Computed values

| Formula | Space group | Functional | Ni–Si nearest-neighbor distance [Å] | Ni–Pt nearest-neighbor distance [Å] |
|---|---|---|---|---|
| Ni2PtSi4 | R-3m | r2SCAN meta-GGA | 2.28 | 2.52 |